Computed values

MACE-MPA-0 (machine-learned potential) gives Ga₂Na₂O₂SSe in Pm (ε_biax = +1% in the (001) plane) a strain energy per atom of 1.048 meV/atom and a mean in-plane stress σ_∥ (positive = tensile) of 0.840 GPa.
HSE06 predicts that SnSi7 in Amm2 has a computed lowest direct bandgap of 0.910 eV.
rMS-RPBEl predicts that Ni₂NbSi₂ in Fmmm has a volume per atom of 12.8 Å³/atom.
DSH gives Rb2PbSe2O8 in R-3m a computed lowest direct bandgap of 7.471 eV.